First-principles data

Nb2PSe2 (P63/mmc, #194), (0001)-oriented surface
functional: DFT (r2SCAN)
work function φ: 5.8 eV